Calculations on a neutral Mg vacancy in beta-MgPd3 in Pm-3m (Mg-rich) with r²SCAN yield a formation energy E_f of 3.08 eV.

Calculations on a neutral O vacancy in Li2Sc2W3TeO16 in P2 (O-rich) with r²SCAN yield a formation energy E_f of 2.24 eV.

With r²SCAN, we obtain for a neutral Se vacancy in LiSr2BiSe in P21/m (Se-rich) a formation energy E_f of 5.05 eV.

With r²SCAN, we obtain for a neutral Mg vacancy in Mg2Ni3Pt in P63/mmc (Mg-rich) a formation energy E_f of 2.28 eV.